DFT results

- reaction Mo((CH3)3CN)2Cl2(g) + 2/3 NH3(g) → Mo(s) + 2 CH3C(CH2)CH3(g) + H2(g) + 4/3 N2(g) + 2 HCl(g): ωB97M(2) with measured sublimation enthalpies (remark: the same calculation in ωB97M-V missed its lab check) change in enthalpy on reaction, ΔH, at 298 K 2.12 eV
- the reaction Ru(CH2CHCH2)2(cod)(g) + 9 H2(g) → Ru(s) + 4 C2H4(g) + 6 CH4(g), cod: 1,5-cyclooctadiene: ωB97M(2) with measured sublimation enthalpies (remark: the same calculation in ωB97M-V missed its lab check) change in enthalpy on reaction, ΔH, at 298 K -4.44 eV
- reaction Rh(acac)3(g) + 3/2 CH3CH2OH(g) → Rh(s) + 3 Hacac(g) + 3/2 CH3CHO(g), Hacac: acetylacetone (enol), acac: acetylacetonate: ωB97M-V with measured sublimation enthalpies (remark: this method missed its lab check) change in enthalpy on reaction, ΔH, at 298 K -0.06 eV